Computed values

## MFM capacitor at V = 0 (film: Pca21 Hf0.5Zr0.5O2 (001), both electrodes: TiN (111) with Ti termination), 4 cation planes thick, ordered alloy, rock-salt TiN strained to fit the film, abrupt single-domain model, polarization counted from cubic fluorite, polarity named as it started, at the interface that the polarization points away from
r²SCAN+rVV10 results
remark: not checked against measurements; the film didn't stay uniform, so its phase and any polarization are only the starting ones; the film reconstructed here
O(film)–Ti(electrode) contacts per unit interface area: 22.7 per nm²
length of the shortest contact between oxygen in the film and titanium in the electrode: 2.07 Å
⟨d⟩ of O(film)–Ti(electrode) contacts: 2.16 Å
Zr(film)–Ti(electrode) contacts per unit interface area: 13.9 per nm²
length of the shortest contact between zirconium in the film and titanium in the electrode: 2.85 Å
⟨d⟩ of Zr(film)–Ti(electrode) contacts: 3.45 Å

## a shorted capacitor of tetragonal (P4mm) KNbO3 (001) between TiC(001) electrodes, 16 cation planes thick, ending in NbO2 below and KO above, rock-salt TiC strained to fit the film, abrupt single-domain model, polarized toward the top interface, at the interface that the polarization points toward
r²SCAN+rVV10 results
remark: not checked against measurements; the electrode is strained by up to 8.1%
O(film)–Ti(electrode) contacts per unit interface area: 6.3 per nm²
length of the shortest contact between oxygen in the film and titanium in the electrode: 1.94 Å
⟨d⟩ of O(film)–Ti(electrode) contacts: 1.94 Å
K(film)–Ti(electrode) contacts per unit interface area: 31.7 per nm²
length of the shortest contact between potassium in the film and titanium in the electrode: 3.10 Å
⟨d⟩ of K(film)–Ti(electrode) contacts: 3.41 Å